Relaxed structures from a DFT study of Hf on Al's site next to Sr on La's site in LaAlO3 (R-3c)

They can include metastable forms and reference structures, such as a clean host or a free molecule. Learned potentials proposed many of the starting structures, and made any amorphous part.

A periodic cell (Al31HfLa31O96Sr, charge +2, net moment 2 μB), relaxed in HSE06:
160
Lattice="0 0 -13.0697 0 -12.3752 4.3566 -10.7172 6.1876 4.3566" pbc="T T T"
Al 0 -6.186 -10.89
O -1.24 -7.066 -9.771
La -2.667 -4.641 -9.793
O -0.167 -4.625 -9.834
O -3.94 -2.433 -9.782
O -1.263 -2.165 -9.796
La -5.345 0.03 -9.788
O -2.826 0.019 -9.846
La -0.117 -0.025 -9.847
O -6.613 2.209 -9.774
Al -5.353 -3.093 -8.707
Al -0.005 -3.11 -8.713
Al -2.691 1.549 -8.718
O -1.441 -8.709 -7.685
La -0.017 -6.196 -7.653
O -4.096 -4.052 -7.662
O -1.43 -3.755 -7.654
O -4.134 0.87 -7.679
O -9.471 5.202 -7.684
La -5.343 -6.203 -7.62
O -2.511 -6.235 -7.573
O -5.188 -1.597 -7.551
La -2.707 -1.569 -7.621
La -8.026 -1.542 -7.601
O -6.797 0.583 -7.641
O -1.468 0.585 -7.609
O -7.86 3.048 -7.579
Al -0.04 -9.257 -6.562
Al -8.055 4.601 -6.551
Al -2.682 -4.641 -6.542
Al -0.051 -0.073 -6.526
Al -5.367 -0.007 -6.541
O -0.212 -7.652 -5.553
O -1.288 -10.181 -5.457
O -3.947 -9.902 -5.452
O -5.499 -7.707 -5.494
La -2.694 -7.745 -5.46
O -8.185 -3.072 -5.491
La -5.352 -3.098 -5.452
O -2.858 -3.055 -5.501
O -9.274 -0.6 -5.454
La -8.034 1.537 -5.464
O -5.51 1.591 -5.515
La -2.765 1.56 -5.499
La -8.029 -7.738 -5.441
O -9.298 -5.517 -5.44
O -3.932 -5.531 -5.438
O -6.622 -5.256 -5.428
O -1.26 -5.205 -5.424
La -10.711 -3.09 -5.432
La -0.007 -3.091 -5.43
O -6.609 -0.881 -5.408
O -1.254 -0.906 -5.409
O -3.934 -0.585 -5.428
O -9.293 3.692 -5.425
Al -5.349 -6.183 -4.366
Al -0.058 -6.171 -4.394
Al -8.043 -1.548 -4.37
Al -2.682 -1.548 -4.359
Al -5.359 3.091 -4.359
La -8.046 -4.653 -3.358
La -5.351 -9.279 -3.287
Sr -0.138 -9.255 -3.3
O -4.09 -7.108 -3.288
O -1.394 -6.864 -3.293
O -6.781 -6.845 -3.284
O -5.176 -4.662 -3.254
La -2.683 -4.639 -3.279
O -6.801 -2.494 -3.276
O -1.426 -2.51 -3.292
O -9.496 -2.199 -3.35
O -4.111 -2.198 -3.307
La -5.352 -0.007 -3.285
O -4.084 2.112 -3.325
O -6.783 2.408 -3.303
O -2.615 -9.318 -3.221
O -10.546 -4.688 -3.23
O -2.512 -0.06 -3.207
O -7.895 -0.041 -3.212
O -9.468 2.137 -3.24
La -8.04 4.529 -3.25
O -10.548 4.604 -3.241
Al -2.667 -7.738 -2.186
Al -5.326 -3.09 -2.204
Al -0.001 -3.099 -2.176
Al -8.024 1.538 -2.172
Al -2.692 1.505 -2.192
O -8.315 -6.242 -1.175
O -2.825 -6.138 -1.157
La -7.999 -1.493 -1.173
O -0.176 -1.504 -1.158
O -3.954 -8.579 -1.059
La -5.287 -6.235 -1.131
La -0.02 -6.15 -1.071
O -6.522 -3.997 -1.112
O -3.904 -3.681 -1.088
O -9.334 -3.596 -1.147
O -5.52 -1.516 -1.131
La -2.672 -1.545 -1.102
O -3.937 0.675 -1.061
O -6.612 0.934 -1.09
O -8.187 3.113 -1.128
O -0.233 -10.794 -1.021
O -6.624 -8.322 -1.048
O -1.287 -8.308 -1.035
O -1.241 -3.968 -1.047
O -9.27 0.628 -0.996
Hf -8.073 -4.632 0.026
Al -2.674 -4.635 -0.008
Al -5.368 0.011 -0.007
Al -0.006 -0.006 -0.01
Al -8.034 4.638 0.006
O -1.371 -10.04 0.965
O -4.102 -5.327 1.043
O -9.416 -0.907 1.033
La -2.687 -7.715 1.068
O -6.745 -5.714 1.106
O -1.423 -5.583 1.065
La -5.259 -3.08 1.109
O -2.546 -3.126 1.135
La -0.006 -3.109 1.087
O -4.119 -0.932 1.079
O -1.432 -0.665 1.064
O -6.825 -0.615 1.06
O -10.557 1.502 1.142
O -5.215 1.519 1.122
La -2.695 1.541 1.085
La -8.024 1.6 1.117
O -6.782 3.707 1.088
O -9.455 3.963 1.067
La -10.705 6.155 1.122
O -5.166 -7.818 1.174
O -9.574 -5.253 1.235
O -7.76 -3.043 1.214
Al -5.335 -6.222 2.198
Al -2.689 -1.553 2.177
Al -7.979 -1.523 2.234
Al -5.357 3.089 2.17
O -2.79 -9.236 3.118
O -5.535 -4.601 3.202
O -9.321 -2.391 3.236
O -8.221 0.046 3.222
O -1.257 -11.421 3.277
La -5.343 -9.289 3.266
O -6.597 -7.088 3.324
O -9.31 -6.797 3.306
O -3.919 -6.778 3.293
O -6.605 -2.102 3.345
O -9.291 2.505 3.291
La -8.013 -4.66 3.364
Al -2.668 -7.735 4.335
Al -10.695 -3.015 4.339
Al -8.042 1.545 4.358
O -4.098 -8.426 5.376
O -9.423 -4.002 5.388
O -6.767 -3.768 5.423
O -9.476 0.89 5.415
O -7.884 -6.211 5.482
O -10.571 -1.584 5.502
Al -8.029 -4.638 6.526

A periodic cell (Al31HfLa31O96Sr, charge +1, net moment 1 μB), relaxed in HSE06:
160
Lattice="0 0 -13.0697 0 -12.3752 4.3566 -10.7172 6.1876 4.3566" pbc="T T T"
La -2.669 -4.64 -9.791
O -0.185 -4.646 -9.8
O -1.266 -2.177 -9.795
La -5.34 0.031 -9.78
O -2.841 0 -9.817
La -0.103 -0.028 -9.826
O -6.613 2.179 -9.797
Al -5.358 -3.092 -8.708
Al -0.008 -3.108 -8.707
Al -2.687 1.549 -8.71
Al -8.038 1.551 -8.71
O -1.437 -8.692 -7.669
O -4.099 -4.045 -7.657
O -4.13 0.897 -7.654
O -9.461 5.209 -7.691
La -5.352 -6.194 -7.619
O -2.481 -6.208 -7.603
La -0.015 -6.198 -7.649
O -1.431 -3.732 -7.626
O -5.167 -1.577 -7.576
La -2.69 -1.555 -7.611
La -8.039 -1.537 -7.61
O -6.791 0.594 -7.637
O -1.463 0.594 -7.62
O -7.834 3.07 -7.601
Al -0.034 -9.255 -6.559
Al -8.045 4.605 -6.557
Al -5.358 -9.277 -6.533
Al -2.684 -4.643 -6.539
Al -5.357 0 -6.534
Al -0.041 -0.011 -6.507
O -1.284 -10.202 -5.473
O -3.948 -9.915 -5.451
La -2.688 -7.753 -5.451
O -0.221 -7.663 -5.529
O -3.935 -5.569 -5.468
O -8.205 -3.084 -5.472
La -5.355 -3.09 -5.454
O -2.883 -3.078 -5.468
O -9.278 -0.604 -5.457
La -8.033 1.541 -5.461
O -5.538 1.572 -5.478
La -8.034 -7.731 -5.443
O -5.528 -7.729 -5.449
O -6.625 -5.26 -5.436
O -1.266 -5.215 -5.416
La -0.009 -3.08 -5.436
O -6.61 -0.904 -5.429
O -1.26 -0.942 -5.438
O -3.929 -0.587 -5.427
O -9.3 3.68 -5.445
Al -5.346 -6.183 -4.365
Al -0.054 -6.175 -4.386
Al -8.043 -1.545 -4.372
Al -2.682 -1.544 -4.358
La -8.045 -4.65 -3.362
La -5.334 -9.282 -3.271
O -2.597 -9.297 -3.251
Sr -0.117 -9.299 -3.263
O -4.078 -7.09 -3.278
O -6.767 -6.813 -3.264
O -1.379 -6.845 -3.256
O -5.146 -4.632 -3.297
La -2.672 -4.641 -3.272
O -6.796 -2.483 -3.275
O -1.43 -2.5 -3.284
O -9.488 -2.166 -3.325
O -4.106 -2.153 -3.279
La -5.342 0.013 -3.284
O -4.088 2.137 -3.308
O -6.781 2.441 -3.274
O -10.55 4.613 -3.251
O -10.526 -4.669 -3.249
O -7.877 -0.02 -3.235
O -2.482 -0.015 -3.246
O -9.465 2.146 -3.238
La -8.059 4.552 -3.241
Al -2.664 -7.748 -2.181
Al -5.317 -3.086 -2.208
Al -0.001 -3.092 -2.175
Al -8.024 1.543 -2.17
Al -2.679 1.547 -2.179
O -8.305 -6.248 -1.187
O -9.322 -3.595 -1.158
La -7.999 -1.49 -1.177
La -2.68 -10.81 -1.095
O -3.961 -8.609 -1.085
La -5.277 -6.245 -1.12
O -2.826 -6.167 -1.118
La -0.021 -6.18 -1.056
O -6.504 -4.026 -1.147
O -1.234 -4 -1.064
O -3.892 -3.692 -1.101
O -5.537 -1.54 -1.096
La -2.668 -1.532 -1.105
O -0.196 -1.52 -1.13
O -3.942 0.633 -1.096
O -6.617 0.922 -1.091
O -8.204 3.095 -1.099
La -5.352 3.09 -1.084
O -0.204 -10.854 -1.038
O -1.302 -8.358 -1.039
O -6.625 -8.328 -1.049
O -9.273 0.607 -1.015
Al -5.355 -9.282 0.003
Al -0.021 -9.277 -0.017
Hf -8.055 -4.634 0.005
Al -2.668 -4.637 -0.004
Al -5.365 0.013 -0.007
Al -0.006 -0.004 -0.008
O -9.411 -0.905 1.044
La -0.005 -12.37 1.088
O -1.407 -9.907 1.123
O -5.142 -7.789 1.148
La -2.668 -7.745 1.096
O -6.73 -5.701 1.102
O -1.418 -5.569 1.079
O -4.098 -5.283 1.07
La -5.254 -3.074 1.11
O -2.528 -3.101 1.107
La -0.007 -3.101 1.083
O -4.113 -0.915 1.086
O -6.815 -0.583 1.089
O -1.424 -0.643 1.092
O -10.537 1.52 1.122
La -2.69 1.547 1.083
La -8.028 1.604 1.119
O -5.192 1.551 1.087
O -6.788 3.721 1.099
O -9.461 3.999 1.084
O -9.539 -5.317 1.153
O -7.751 -3.028 1.184
Al -5.334 -6.216 2.2
Al -7.979 -1.519 2.232
Al -2.685 -1.548 2.181
O -2.883 -9.262 3.241
O -5.562 -4.613 3.228
O -9.324 -2.405 3.217
O -1.271 -11.434 3.299
La -0.01 -9.282 3.257
O -6.6 -7.115 3.302
O -1.25 -7.11 3.266
O -9.294 -6.816 3.288
O -3.926 -6.774 3.302
O -3.943 -2.458 3.265
O -6.606 -2.105 3.338
O -8.238 0.034 3.25
O -9.285 2.507 3.287
La -8.054 -4.65 3.35
Al -8.037 -7.733 4.364
Al -2.682 -7.735 4.354
O -4.106 -8.361 5.445
O -9.428 -3.993 5.395
O -6.775 -3.736 5.439
O -10.535 -1.548 5.449
O -9.469 0.931 5.443
O -7.871 -6.186 5.455
Al -8.033 -4.634 6.525
Al -10.715 0.002 6.533
O -9.304 -5.534 7.608

A periodic cell (Al31HfLa31O96Sr), relaxed in HSE06:
160
Lattice="0 0 -13.0697 0 -12.3752 4.3566 -10.7172 6.1876 4.3566" pbc="T T T"
O -1.415 -0.628 -11.968
Al -2.676 -1.547 -10.892
O -0.193 -4.654 -9.792
La -2.669 -4.642 -9.796
O -1.265 -2.182 -9.801
La -5.351 0.012 -9.792
O -2.84 -0.007 -9.804
La -0.101 -0.025 -9.82
Al -5.361 -3.091 -8.711
Al -0.003 -3.102 -8.718
Al -8.036 1.548 -8.712
O -9.465 5.216 -7.678
O -1.446 -8.68 -7.647
O -4.114 -8.337 -7.621
La -5.351 -6.192 -7.62
O -2.48 -6.191 -7.623
La -0.006 -6.179 -7.631
O -4.102 -4.032 -7.643
O -1.423 -3.717 -7.615
O -5.167 -1.565 -7.595
La -2.689 -1.553 -7.61
O -6.794 0.601 -7.624
O -1.474 0.594 -7.605
O -9.471 0.945 -7.623
O -4.131 0.914 -7.647
O -7.828 3.082 -7.628
Al -0.029 -9.251 -6.559
Al -8.047 4.606 -6.563
Al -2.681 -4.645 -6.535
Al -5.357 0 -6.534
Al -0.038 -0.007 -6.508
O -1.27 -10.213 -5.473
O -3.936 -9.913 -5.461
O -0.203 -7.675 -5.512
O -3.935 -5.588 -5.474
La -5.358 -3.089 -5.45
O -9.271 -0.607 -5.469
La -8.035 1.539 -5.463
O -5.54 1.559 -5.461
O -9.303 3.671 -5.476
O -5.54 -7.742 -5.434
La -2.671 -7.743 -5.442
O -6.616 -5.264 -5.447
O -1.268 -5.234 -5.422
O -8.205 -3.097 -5.449
O -2.886 -3.092 -5.45
La -0.004 -3.105 -5.437
O -1.252 -0.962 -5.445
O -6.599 -0.922 -5.43
O -3.92 -0.595 -5.443
Al -2.679 -10.821 -4.351
Al -5.351 -6.184 -4.363
Al -0.003 -6.192 -4.356
Al -8.042 -1.542 -4.363
Al -2.681 -1.543 -4.359
La -8.042 -4.638 -3.355
La -5.332 -9.288 -3.277
O -2.585 -9.283 -3.266
O -4.103 -7.092 -3.262
O -6.779 -6.793 -3.259
O -1.423 -6.813 -3.265
O -10.526 -4.653 -3.268
O -5.144 -4.618 -3.314
La -2.665 -4.647 -3.278
O -6.802 -2.478 -3.261
O -1.44 -2.487 -3.27
O -9.499 -2.144 -3.325
O -4.115 -2.132 -3.272
O -7.869 -0.002 -3.259
La -5.354 0.012 -3.279
O -2.479 -0.001 -3.266
La -0.005 -0.001 -3.268
O -4.092 2.146 -3.295
O -9.447 2.185 -3.279
O -6.772 2.455 -3.261
O -10.542 4.634 -3.278
Sr -0.072 -9.226 -3.244
La -8.06 4.554 -3.239
Al -2.667 -7.746 -2.185
Al -5.325 -3.082 -2.203
Al -0.001 -3.094 -2.179
Al -2.679 1.548 -2.181
Al -8.039 1.551 -2.182
O -8.304 -6.266 -1.161
O -9.305 -3.605 -1.184
La -2.672 -10.81 -1.098
O -3.951 -8.631 -1.09
O -1.283 -8.361 -1.055
O -6.621 -8.342 -1.063
La -5.278 -6.248 -1.117
O -2.838 -6.183 -1.097
La -0.005 -6.207 -1.101
O -6.49 -4.056 -1.146
O -1.227 -4.026 -1.075
O -3.884 -3.693 -1.112
O -5.547 -1.553 -1.073
La -2.669 -1.535 -1.106
O -0.197 -1.538 -1.11
La -8.044 -1.441 -1.106
O -3.944 0.616 -1.111
O -9.308 0.657 -1.106
O -6.63 0.911 -1.086
O -8.206 3.098 -1.099
La -5.356 3.084 -1.08
O -0.205 -10.87 -1.015
Al -5.352 -9.283 0.003
Al -0.005 -9.282 -0.006
Hf -8.057 -4.632 0.005
Al -2.666 -4.639 -0.006
Al -5.356 0.009 0.001
Al 0 -0.006 -0.006
Al -8.034 4.636 0.006
O -1.418 -9.888 1.124
O -5.14 -7.769 1.122
La -2.661 -7.742 1.093
O -6.743 -5.686 1.13
O -1.43 -5.566 1.093
O -4.108 -5.259 1.076
La -5.268 -3.053 1.115
O -2.515 -3.091 1.09
La -0.004 -3.105 1.075
O -9.419 -0.871 1.065
O -4.085 -0.909 1.083
O -6.756 -0.574 1.125
La -8.049 1.545 1.104
La -2.684 1.55 1.087
O -10.545 1.551 1.094
O -5.165 1.568 1.064
O -6.798 3.71 1.106
O -9.469 4.017 1.085
O -9.55 -5.288 1.156
O -7.764 -3.004 1.15
Al -5.333 -6.213 2.202
Al -8.035 -1.506 2.202
Al -5.359 3.094 2.176
O -1.263 -11.446 3.285
O -2.883 -9.278 3.263
La -0.006 -9.279 3.26
O -6.583 -7.136 3.303
O -1.246 -7.126 3.263
O -9.281 -6.817 3.272
O -3.914 -6.783 3.283
O -5.556 -4.628 3.253
O -9.275 -2.466 3.293
O -3.938 -2.469 3.256
O -6.601 -2.123 3.312
O -8.234 0.016 3.279
O -6.604 2.152 3.262
O -9.279 2.494 3.27
La -8.034 4.633 3.262
La -8.057 -4.634 3.358
Al -2.68 -7.733 4.356
O -7.863 -6.183 5.445
O -9.455 -4.017 5.449
O -6.787 -3.724 5.444
O -10.538 -1.541 5.444
La -8.044 -1.542 5.441
Al -8.037 -4.641 6.534
Al -10.716 0.001 6.53
O -9.289 -5.562 7.619

A periodic cell (Al31HfLa31O96Sr, charge +2, net moment 2 μB), relaxed in DD-r2SCAN (22.6% exact exchange):
160
Lattice="0 0 -13.0462 0 -12.3347 4.3487 -10.6821 6.1673 4.3487" pbc="T T T"
Al -0.004 -6.161 -10.867
La -0.004 -9.247 -9.778
O -1.263 -7.007 -9.754
La -2.663 -4.627 -9.775
O -0.134 -4.605 -9.816
O -3.946 -2.391 -9.759
O -1.278 -2.178 -9.774
La -5.332 0.033 -9.769
O -2.794 0.023 -9.831
La -0.117 -0.022 -9.829
O -6.617 2.238 -9.755
La -8.006 4.623 -9.775
Al -5.336 -3.08 -8.686
Al -0.008 -3.098 -8.695
Al -2.686 1.545 -8.7
O -1.418 -8.641 -7.667
O -4.103 0.84 -7.658
O -9.427 5.222 -7.662
La -5.327 -6.178 -7.599
O -2.543 -6.209 -7.555
La -0.019 -6.171 -7.636
O -4.068 -4.003 -7.642
O -1.41 -3.772 -7.641
La -2.703 -1.557 -7.61
La -8.003 -1.53 -7.583
O -6.757 0.617 -7.628
O -1.447 0.608 -7.605
O -7.877 3.042 -7.563
O -5.209 -1.587 -7.535
Al -0.044 -9.224 -6.549
Al -2.675 -4.619 -6.529
Al -0.052 -0.081 -6.522
Al -5.352 -0.003 -6.525
Al -8.032 4.588 -6.534
O -5.45 -7.677 -5.478
O -0.176 -7.626 -5.534
O -8.128 -3.058 -5.481
O -2.803 -3.032 -5.493
O -5.459 1.587 -5.497
La -2.757 1.558 -5.477
O -1.31 -10.112 -5.449
O -3.959 -9.896 -5.432
La -2.689 -7.718 -5.446
O -9.288 -5.465 -5.424
O -3.941 -5.469 -5.422
O -6.622 -5.265 -5.413
O -1.277 -5.212 -5.413
La -5.335 -3.085 -5.438
La -0.009 -3.079 -5.417
O -6.612 -0.843 -5.401
O -1.269 -0.834 -5.383
O -9.27 -0.626 -5.437
O -3.942 -0.61 -5.413
La -8.014 1.534 -5.446
O -9.286 3.718 -5.411
Al -5.334 -6.16 -4.352
Al -0.065 -6.141 -4.39
Al -8.02 -1.539 -4.361
Al -2.676 -1.535 -4.346
Al -5.344 3.084 -4.347
La -5.34 -9.245 -3.275
Sr -0.144 -9.223 -3.307
O -4.056 -7.053 -3.281
O -6.743 -6.852 -3.273
O -1.367 -6.864 -3.28
La -8.023 -4.633 -3.347
La -2.678 -4.617 -3.266
O -6.76 -2.45 -3.272
O -1.399 -2.464 -3.287
O -9.443 -2.222 -3.334
O -4.078 -2.229 -3.3
La -5.333 0 -3.272
O -4.056 2.146 -3.313
O -6.747 2.376 -3.292
O -2.632 -9.284 -3.215
O -10.554 -4.668 -3.222
O -5.202 -4.648 -3.24
O -2.554 -0.06 -3.192
O -7.906 -0.036 -3.207
O -9.423 2.162 -3.234
La -8.009 4.517 -3.237
O -10.553 4.587 -3.229
Al -2.658 -7.711 -2.179
Al -5.311 -3.077 -2.199
Al -0.003 -3.089 -2.169
Al -8.005 1.532 -2.162
Al -2.674 1.515 -2.192
O -8.249 -6.22 -1.166
La -7.978 -1.488 -1.174
O -0.141 -1.497 -1.151
O -0.149 -10.756 -1.078
O -3.962 -8.523 -1.059
La -5.272 -6.211 -1.122
O -2.786 -6.121 -1.147
La -0.028 -6.13 -1.061
O -6.528 -3.94 -1.11
O -3.917 -3.7 -1.079
O -9.333 -3.617 -1.139
O -5.468 -1.507 -1.128
La -2.671 -1.536 -1.094
O -3.944 0.709 -1.055
O -6.607 0.905 -1.088
O -8.128 3.102 -1.119
O -6.621 -8.325 -1.045
O -1.302 -8.32 -1.035
O -1.263 -3.923 -1.048
O -9.254 0.653 -0.988
Hf -8.049 -4.611 0.029
Al -2.669 -4.619 -0.003
Al -5.355 0.014 -0.005
Al -0.01 -0.002 -0.004
Al -8.011 4.626 0.009
O -1.352 -10.04 0.958
O -9.385 -0.889 1.045
La -2.676 -7.702 1.075
O -6.704 -5.656 1.11
O -1.402 -5.531 1.064
O -4.072 -5.333 1.05
La -5.25 -3.065 1.11
O -2.571 -3.112 1.136
La -0.008 -3.094 1.089
O -4.099 -0.902 1.079
O -1.416 -0.69 1.063
O -6.805 -0.639 1.055
O -10.556 1.498 1.141
O -5.239 1.517 1.124
La -2.689 1.545 1.08
La -7.992 1.607 1.114
O -6.743 3.729 1.087
O -9.406 3.921 1.073
La -10.676 6.132 1.137
O -5.188 -7.785 1.171
O -9.531 -5.255 1.244
O -7.776 -3.029 1.22
Al -5.317 -6.199 2.198
Al -7.954 -1.524 2.244
Al -2.685 -1.544 2.176
Al -5.341 3.084 2.172
O -2.759 -9.206 3.138
O -5.481 -4.584 3.204
O -9.315 -2.358 3.237
O -8.165 0.044 3.219
O -1.271 -11.414 3.273
La -5.325 -9.259 3.264
O -6.601 -7.028 3.318
O -9.299 -6.812 3.3
O -3.93 -6.787 3.294
O -6.6 -2.126 3.342
O -9.286 2.466 3.292
La -7.978 -4.646 3.363
Al -2.665 -7.708 4.334
Al -10.671 -3.001 4.348
Al -8.021 1.542 4.354
O -4.068 -8.422 5.383
O -9.385 -3.963 5.381
O -6.73 -3.786 5.418
O -9.426 0.856 5.412
O -7.899 -6.188 5.477
O -10.574 -1.571 5.495
Al -8.008 -4.621 6.519

A periodic cell (Al31HfLa31O96Sr, charge +1, net moment 1 μB), relaxed in DD-r2SCAN (22.6% exact exchange):
160
Lattice="0 0 -13.0462 0 -12.3347 4.3487 -10.6821 6.1673 4.3487" pbc="T T T"
O -1.261 -7.042 -9.771
La -2.661 -4.628 -9.775
O -0.14 -4.619 -9.801
O -3.937 -2.415 -9.77
O -1.271 -2.188 -9.781
La -5.324 0.031 -9.763
O -2.797 0.008 -9.812
La -0.096 -0.03 -9.81
O -6.606 2.217 -9.764
Al -5.338 -3.083 -8.691
Al -0.009 -3.098 -8.691
Al -8.013 1.544 -8.695
Al -2.678 1.543 -8.695
O -1.419 -8.639 -7.652
O -9.423 5.215 -7.669
La -5.334 -6.176 -7.605
O -2.52 -6.2 -7.573
La -0.016 -6.177 -7.635
O -4.077 -4.011 -7.638
O -1.417 -3.765 -7.632
O -5.191 -1.58 -7.551
La -2.683 -1.551 -7.6
La -8.017 -1.534 -7.594
O -6.756 0.615 -7.625
O -1.448 0.613 -7.606
O -4.102 0.856 -7.649
O -7.86 3.047 -7.573
Al -5.339 -9.247 -6.52
Al -0.036 -9.226 -6.546
Al -2.677 -4.628 -6.528
Al -5.341 -0.001 -6.522
Al -0.042 -0.015 -6.495
Al -8.018 4.588 -6.546
O -1.294 -10.132 -5.451
O -5.464 -7.693 -5.458
O -0.177 -7.633 -5.526
O -8.136 -3.067 -5.472
O -2.828 -3.059 -5.473
O -5.481 1.573 -5.479
O -3.948 -9.905 -5.439
La -8.009 -7.707 -5.434
La -2.675 -7.729 -5.438
O -9.283 -5.482 -5.433
O -3.934 -5.505 -5.438
O -6.614 -5.266 -5.428
O -1.274 -5.221 -5.412
La -5.335 -3.081 -5.445
La -0.01 -3.068 -5.427
O -6.603 -0.863 -5.41
O -1.27 -0.895 -5.41
O -9.264 -0.627 -5.447
O -3.93 -0.611 -5.418
La -8.009 1.536 -5.447
O -9.281 3.717 -5.416
Al -5.328 -6.166 -4.358
Al -0.056 -6.148 -4.388
Al -8.017 -1.541 -4.366
Al -2.674 -1.541 -4.351
Al -5.339 3.081 -4.347
La -8.019 -4.636 -3.354
La -5.323 -9.253 -3.264
O -4.047 -7.049 -3.275
O -1.352 -6.86 -3.262
O -6.732 -6.842 -3.281
O -5.18 -4.635 -3.267
La -2.668 -4.625 -3.266
O -6.759 -2.451 -3.271
O -1.412 -2.47 -3.278
O -9.441 -2.201 -3.328
O -4.079 -2.195 -3.289
La -5.325 0.01 -3.278
La -0.009 0.005 -3.261
O -4.067 2.151 -3.296
O -6.752 2.398 -3.283
O -2.616 -9.275 -3.234
Sr -0.116 -9.286 -3.249
O -10.535 -4.664 -3.231
O -7.892 -0.026 -3.224
O -2.522 -0.027 -3.225
O -9.424 2.161 -3.234
La -8.032 4.537 -3.235
O -10.565 4.583 -3.227
Al -2.652 -7.724 -2.177
Al -5.3 -3.075 -2.203
Al -0.001 -3.085 -2.172
Al -8.003 1.535 -2.165
Al -2.67 1.54 -2.174
O -8.219 -6.215 -1.207
O -9.31 -3.611 -1.155
La -7.976 -1.488 -1.18
La -2.668 -10.779 -1.092
O -0.153 -10.808 -1.056
O -3.957 -8.548 -1.071
O -6.612 -8.327 -1.054
La -5.262 -6.221 -1.119
La -0.023 -6.158 -1.051
O -2.781 -6.142 -1.128
O -6.498 -3.956 -1.124
O -1.246 -3.95 -1.054
O -3.895 -3.705 -1.098
O -5.475 -1.521 -1.112
La -2.66 -1.53 -1.099
O -0.155 -1.51 -1.137
O -3.938 0.672 -1.072
O -6.602 0.901 -1.096
O -8.138 3.092 -1.107
O -1.307 -8.354 -1.04
O -9.247 0.638 -1.002
Al -0.016 -9.247 -0.018
Hf -8.031 -4.619 0.006
Al -2.661 -4.623 -0.004
Al -5.352 0.011 -0.008
Al -0.008 -0.005 -0.008
O -9.382 -0.895 1.048
O -1.395 -9.92 1.099
La -2.661 -7.722 1.091
O -6.694 -5.656 1.103
O -1.402 -5.529 1.076
O -9.5 -5.356 1.128
O -4.072 -5.305 1.057
La -5.246 -3.068 1.11
O -2.559 -3.1 1.116
La -0.006 -3.093 1.083
O -4.103 -0.899 1.09
O -1.416 -0.679 1.073
O -6.812 -0.627 1.056
O -10.538 1.505 1.129
O -5.225 1.53 1.104
La -2.682 1.544 1.082
La -7.996 1.607 1.113
O -6.752 3.73 1.096
O -9.416 3.946 1.072
O -5.168 -7.771 1.154
O -7.781 -3.035 1.21
Al -5.316 -6.196 2.197
Al 0 -6.167 2.173
Al -7.953 -1.526 2.243
Al -2.679 -1.545 2.177
La -0.011 -9.251 3.249
O -2.827 -9.224 3.221
O -5.499 -4.591 3.212
O -9.299 -2.36 3.242
O -8.169 0.042 3.225
O -1.275 -11.421 3.287
La -5.332 -9.255 3.264
O -6.593 -7.052 3.307
O -9.277 -6.821 3.28
O -3.927 -6.779 3.294
La -8.031 -4.637 3.346
O -6.586 -2.12 3.326
O -9.271 2.473 3.281
Al -2.674 -7.711 4.347
Al -8.011 -7.707 4.355
O -4.08 -8.382 5.419
O -9.393 -3.964 5.4
O -6.745 -3.763 5.414
O -9.425 0.88 5.417
O -7.888 -6.177 5.458
O -10.548 -1.555 5.457
Al -8.009 -4.621 6.514
